Calculated properties

At the AMSET without the carriers' screening of phonons (r²SCAN's bands fitted to HSE06's, with spin-orbit coupling) level, SnCoNb half-Heusler shows a share of polar phonons in the pure crystal's scattering of electrons at 600 K of 92 %, a ratio of the best axis's peak power factor with electrons at 600 K by AMSET to the worst axis's at that doping of 1.0, a peak power factor with electrons at 600 K by AMSET along the best axis of 56.9 μW/(cm K²), a conductivity with 10¹⁹ electrons per cm³ at 600 K by AMSET of 44 S/cm and a mobility with 10¹⁹ electrons per cm³ at 600 K by AMSET of 28 cm²/(V s).
According to AMSET without the carriers' screening of phonons (r²SCAN's bands fitted to HSE06's, with spin-orbit coupling), ordered AlAs0.5P0.5 [R3m, no. 160] has a share of polar phonons in the pure crystal's scattering of electrons at 600 K of 91 %, a ratio of the best axis's peak power factor with electrons at 600 K by AMSET to the worst axis's at that doping of 1.0, a peak power factor with electrons at 600 K by AMSET along the best axis of 25.0 μW/(cm K²), a conductivity with 10¹⁹ electrons per cm³ at 600 K by AMSET of 118 S/cm and a mobility with 10¹⁹ electrons per cm³ at 600 K by AMSET of 74 cm²/(V s).
According to r2SCAN, chalcopyrite AlCuTe2 (temperature: 600, carriers: electrons, doping: 19) has a share of polar phonons in the pure crystal's scattering of electrons at 600 K of 85 %, a rate at which polar phonons scatter electrons in the pure crystal at 600 K of 33.1 per ps, an electrons' deformation potential of 6.0 eV, an electronic permittivity, as AMSET was given it of 8.6, a static permittivity, as AMSET was given it of 10.1 and a polar phonon's effective energy of 35 meV.
At the AMSET without the carriers' screening of phonons (r²SCAN's bands fitted to HSE06's, with spin-orbit coupling) level, ordered Mg0.2Cd0.8Se [I-4, no. 82] shows a share of polar phonons in the pure crystal's scattering of electrons at 600 K of 96 %, a ratio of the best axis's peak power factor with electrons at 600 K by AMSET to the worst axis's at that doping of 1.0, a peak power factor with electrons at 600 K by AMSET along the best axis of 3.6 μW/(cm K²), a conductivity with 10¹⁹ electrons per cm³ at 600 K by AMSET of 137 S/cm and a mobility with 10¹⁹ electrons per cm³ at 600 K by AMSET of 86 cm²/(V s).
At the AMSET without the carriers' screening of phonons (r²SCAN's bands fitted to HSE06's, with spin-orbit coupling) level, ordered Cd0.2Zn0.8Te [P3m1, no. 156] shows a share of polar phonons in the pure crystal's scattering of electrons at 600 K of 95 %, a ratio of the best axis's peak power factor with electrons at 600 K by AMSET to the worst axis's at that doping of 35.7, a peak power factor with electrons at 600 K by AMSET along the best axis of 5.7 μW/(cm K²), a conductivity with 10¹⁹ electrons per cm³ at 600 K by AMSET of 206 S/cm and a mobility with 10¹⁹ electrons per cm³ at 600 K by AMSET of 129 cm²/(V s).
According to AMSET without the carriers' screening of phonons (r²SCAN's bands fitted to HSE06's, with spin-orbit coupling), CdIn2Se4 [I-42m] has a share of polar phonons in the pure crystal's scattering of electrons at 600 K of 96 %, a ratio of the best axis's peak power factor with electrons at 600 K by AMSET to the worst axis's at that doping of 1.1, a peak power factor with electrons at 600 K by AMSET along the best axis of 4.0 μW/(cm K²), a conductivity with 10¹⁹ electrons per cm³ at 600 K by AMSET of 142 S/cm and a mobility with 10¹⁹ electrons per cm³ at 600 K by AMSET of 88 cm²/(V s).
According to AMSET without the carriers' screening of phonons (r²SCAN's bands fitted to HSE06's, with spin-orbit coupling), chalcopyrite BeSiAs2 has a share of polar phonons in the pure crystal's scattering of electrons at 600 K of 82 %, a ratio of the best axis's peak power factor with electrons at 600 K by AMSET to the worst axis's at that doping of 1.3, a peak power factor with electrons at 600 K by AMSET along the best axis of 65.1 μW/(cm K²), a conductivity with 10¹⁹ electrons per cm³ at 600 K by AMSET of 183 S/cm and a mobility with 10¹⁹ electrons per cm³ at 600 K by AMSET of 114 cm²/(V s).
According to AMSET without the carriers' screening of phonons (r²SCAN's bands fitted to HSE06's, with spin-orbit coupling), Cu2Sr5O8 [I4/mmm, no. 139] has a share of polar phonons in the pure crystal's scattering of electrons at 600 K of 99 %, a ratio of the best axis's peak power factor with electrons at 600 K by AMSET to the worst axis's at that doping of 10.5, a peak power factor with electrons at 600 K by AMSET along the best axis of 3.3 μW/(cm K²), a conductivity with 10¹⁹ electrons per cm³ at 600 K by AMSET of 8 S/cm and a mobility with 10¹⁹ electrons per cm³ at 600 K by AMSET of 5 cm²/(V s).
According to AMSET without the carriers' screening of phonons (r²SCAN's bands fitted to HSE06's, with spin-orbit coupling), Bi2OSe2 [P4/nmm, no. 129] has a share of polar phonons in the pure crystal's scattering of electrons at 600 K of 91 %, a ratio of the best axis's peak power factor with electrons at 600 K by AMSET to the worst axis's at that doping of 390.0, a peak power factor with electrons at 600 K by AMSET along the best axis of 26.0 μW/(cm K²), a conductivity with 10¹⁹ electrons per cm³ at 600 K by AMSET of 146 S/cm and a mobility with 10¹⁹ electrons per cm³ at 600 K by AMSET of 89 cm²/(V s).
According to AMSET without the carriers' screening of phonons (r²SCAN's bands fitted to HSE06's, with spin-orbit coupling), Li2GeTe3 [Cmc2_1, no. 36] has a share of polar phonons in the pure crystal's scattering of electrons at 600 K of 88 %, a ratio of the best axis's peak power factor with electrons at 600 K by AMSET to the worst axis's at that doping of 2.0, a peak power factor with electrons at 600 K by AMSET along the best axis of 10.3 μW/(cm K²), a conductivity with 10¹⁹ electrons per cm³ at 600 K by AMSET of 18 S/cm and a mobility with 10¹⁹ electrons per cm³ at 600 K by AMSET of 11 cm²/(V s).
According to AMSET without the carriers' screening of phonons (r²SCAN's bands fitted to HSE06's, with spin-orbit coupling), Te2O5 [P2_1, no. 4] has a share of polar phonons in the pure crystal's scattering of electrons at 600 K of 88 %, a ratio of the best axis's peak power factor with electrons at 600 K by AMSET to the worst axis's at that doping of 40.6, a peak power factor with electrons at 600 K by AMSET along the best axis of 4.0 μW/(cm K²), a conductivity with 10¹⁹ electrons per cm³ at 600 K by AMSET of 5 S/cm and a mobility with 10¹⁹ electrons per cm³ at 600 K by AMSET of 3 cm²/(V s).
According to AMSET without the carriers' screening of phonons (r²SCAN's bands fitted to HSE06's, with spin-orbit coupling), AlNaSe2 [I4/mcm, no. 140] has a share of polar phonons in the pure crystal's scattering of electrons at 600 K of 98 %, a ratio of the best axis's peak power factor with electrons at 600 K by AMSET to the worst axis's at that doping of 1.1, a peak power factor with electrons at 600 K by AMSET along the best axis of 1.9 μW/(cm K²), a conductivity with 10¹⁹ electrons per cm³ at 600 K by AMSET of 44 S/cm and a mobility with 10¹⁹ electrons per cm³ at 600 K by AMSET of 28 cm²/(V s).